Formula; Symmetry; Case; Theory; Remark; Result
BaZrO3; I4/mcm, #140; oxygen-site vacancy (V_O), 4a site, fractional coordinates 0, 0, 0.25, growth limit where the defect forms most readily; r2SCAN with HSE06 band edges; further charges may be stable; formation energy ΔEf with the Fermi level at the center of the bandgap -1.89 eV
SrTeSe3; Pnma, #62; tellurium-site vacancy (V_Te), under the most favorable growth conditions for the defect; r2SCAN+rVV10 with HSE06 band edges; -; formation energy ΔEf with the Fermi level at the center of the bandgap 0.82 eV
palmierite (K2Pb(SO4)2); -; vanadium dopant on a lead site; r2SCAN with HSE06 band edges; further charges may be stable; full width at half maximum of the emission band at 300 K for electron capture at charge +1 0.87 eV
tetragonal WSi2; I4/mmm, #139; dilute Pt dopant; r2SCAN; "it replaces W; with a chemical potential of -0.94 eV for the replaced atom"; solution energy relative to the elemental solute 1.17 eV